Simulation summary

Task: estimate the r2SCAN result for an In atom (bonded to 5 O at 2.06 to 2.43 Å) in amorphous In-Zn oxide (In:Zn = 1:5) (defect-free, quenched sample 4) (remark: such values missed their lab check, which had only other elements; a learned potential made the glass; the sign means little, as η is near 1).
Answer: ¹¹⁵In nuclear quadrupole coupling constant (C_Q) 243 MHz and ηQ 0.91

Q: What does ωB97X-D3(BJ) give for the encounter complex in the gas-phase protolytic reaction of IrF6 with CH3SH yielding Ir(CH3S)F5 and HF (total spin 3/2)?
A: The r_Ir–F (bond cleaved in the reaction) is 1.95 Å, the Mayer bond order (MBO) of the Ir–F bond cleaved during the reaction is 0.62, the r_H–S (bond cleaved in the reaction) is 1.39 Å, the Mayer bond order (MBO) of the H–S bond cleaved during the reaction is 0.85, the r_Ir–S (bond formed during the reaction) is 3.62 Å and the iridium-sulfur bond order from Mayer analysis for the bond that the reaction forms is 0.03.

Q: What does HSE06 give for the Li_Ga–P_N complex in gallium nitride (-1 charge state, S = 1/2, near-C3v symmetry)?
A: The total spin population on the Ga atoms is 0.06 electrons, the total spin population on the Li atoms is 0.04 electrons, the total spin population on the N atoms is 0.38 electrons and the total spin population on the P atoms is 0.52 electrons.

Task: estimate the r²SCAN+rVV10 result for the reaction Sr* + F* + HCOOH(g) → Sr(HCOO)* + HF(g) at a top Sr atom (originally bonded to 7 F) on SrF2(111) surface (in-plane supercell area: 1.29 nm2) (remark: not checked against measurements).
Answer: reaction energy of the ligand's uptake 0.18 eV

Q: What does B3LYP-D4/C-PCM give for the oxidative attack of H2O2 on the Al–P bond of the AlCl2(H2O)–PH2 cluster model of AlP in water (stepwise oxidative pathway, 1 M etchant, 3 added explicit waters) (remark: this method missed its lab check; the metal has fewer neighbors than in many solids, so may react far more easily than its film; the metal may hold too few waters; ωB97M-V's barriers on metals are below measured ones)?
A: The Gibbs free energy at 25 °C of the upper point relative to the lower point (points taken from the ωB97M-V barrier) is 54.9 kJ/mol.

Task: estimate the r²SCAN+rVV10 result for the reaction Si-O + NH3 → Si-NH2 + H-O of one molecule with one Si-O bond in vitreous Hf2Si2O5N2 (single reactive Si–O bond (1.59 Å, chosen for low TS energy), attacked Si coordinated to 3 O and 1 N, leaving O coordinated to 1 Si and 1 Hf, making 132° with the bond) (remark: a learned potential made the glass).
Answer: calculated HOMO–LUMO gap at Γ of the initial molecule-free cell 3.14 eV, calculated Eg(Γ) of the cell in the reactant complex 3.27 eV and calculated Eg (supercell, Γ, product state) 3.46 eV

Task: estimate the r2SCAN result for an O atom (bonded to 1 In and 3 Zn; 2.56 Å from the defect) at an O vacancy with one H 2.2 Å away (charge -1; as H on metal; the missing O was bonded to 1 In and 3 Zn; the metals nearest to the vacant site are Zn at 1.6 Å, In at 1.9 Å, Zn at 2.1 Å, Zn at 2.2 Å and Zn at 3.2 Å) in amorphous In-Zn oxide (In:Zn = 1:3) (remark: not checked against measurements; a learned potential made the glass; the structure isn't a minimum in HSE06; it may ionize in a larger cell; metals trap two of the electrons, and in HSE06 such forms are almost never as stable as charge +1; without the cell's charged background, about 0.2 eV higher per unit of positive charge; with the core hole its sign may differ).
Answer: ΔEB(O 1s, initial state) with respect to the pristine-film O average -0.17 eV and ΔEB(O 1s, initial state) with respect to the same site in the defect-free cell -0.18 eV

Task: estimate the PBEsol result for Cl diffusion along the Σ3 (112)[1-10] symmetric tilt grain boundary in fcc Rh (remark: the same calculation in r2SCAN missed its lab check; may depend on the cell's width).
Answer: activation energy difference relative to bulk diffusion, along the easiest direction -1.85 eV and Qgb − Qv + E_seg (minimum over directions, E_seg < 0 for segregation) -2.94 eV

Task: estimate the r2SCAN result for an H atom (neighbours In at 1.82 Å (which has 5 O), In at 1.90 Å (5 O); nearest O at 2.50 and 2.66 Å) at interstitial H (charge -1; as H on metal; nearest metals In at 1.8 Å, In at 1.9 Å, Zn at 2.2 Å, Zn at 3.5 Å and In at 3.5 Å) in In-Zn-O in the amorphous phase (In:Zn at. ratio 5:1) (remark: such values missed their lab check, which had only other elements; a learned potential made the glass; usually not the lowest form at this charge).
Answer: ²H quadrupole coupling constant C_Q 0.065 MHz and ηQ 0.27

Task: estimate the PBEsol ΔSCF on r²SCAN+rVV10 geometries result for a C atom (bonded to H, 2 C and Zr; one of 5 alike) of intact adsorbed ZrCp(NMe2)3 on bare Cu(111) (coverage 0.67 per nm²) (remark: not checked against measurements; a charge-transfer final state, so the main line may lie higher).
Answer: core-level C 1s binding-energy shift (relative to C bonded to H, 2 C and Zr in gaseous ZrCp(NMe2)3, after adding the adsorbate-free surface's work function) 0.27 eV

Q: What does ωB97M-V/SMD//B3LYP-D4 give for the breaking of the Ti-O bond in a cluster model of TiO2, Ti(OH)3-OTi(OH)3, on reaction with H3PO4 in the aqueous phase (1 supplementary explicit water, [etchant] 1 mol/L, the new group coordinating to the metal as the first step) (remark: this method missed its lab check; in ωB97M-V/SMD it lies below a neighboring minimum, so is no barrier from that side; includes the metal's uptake of water; the metal may hold too few waters; forms with a further bridge, which can be much lower, were left out)?
A: The Gibbs free energy of the fourth transition state (Ti-O bond cleavage) relative to the separated reactants at 25 °C is 3.3 kJ/mol.

Task: estimate the HSE06 result for Y_Mo+V_Se defect complex in free-standing 2H-MoSe2 single layer.
Answer: equilibrium charge state at midgap -1 e, most positive stable charge state 0.00 e and most negative stable charge state -2 e